Task: estimate the DFT (r2SCAN) result for LuInS2 in R-3m.
Answer: ε_∞ 7.96

Task: estimate the DFT (r2SCAN) result for AcTeBr in Pmmn.
Answer: ε_∞ 4.84